crystal & symmetry & system & functional & calculated band gap [eV] \\
\hline
BaSrSe4Te2 & P21 & 2 + 2 superlattice & HSE06 & 1.8 \\